[r²SCAN] Mg2Zn3SeS4 (space group I-4m2): formation energy = -1.19 eV/atom
[PBEsol] magnesium hexafluorozirconate (space group Fm-3m): formation energy = -3.69 eV/atom
[r²SCAN] CeCoGe2 (cerium cobalt germanide) (space group Cmcm): formation energy = -0.63 eV/atom
[r²SCAN] NaLuO2 (sodium lutetium oxide) (space group R-3m): formation energy = -3.06 eV/atom
[r²SCAN] O3-NaScO2: formation energy = -3.11 eV/atom
[r²SCAN] NaNiH3 (sodium nickel hydride) (space group Pm-3m): formation energy = -0.24 eV/atom
[r²SCAN+rVV10] KSbSe2 (space group C2/c): formation energy = -0.81 eV/atom
[r²SCAN+D4] YOBr (space group C2/m): formation energy = -3.22 eV/atom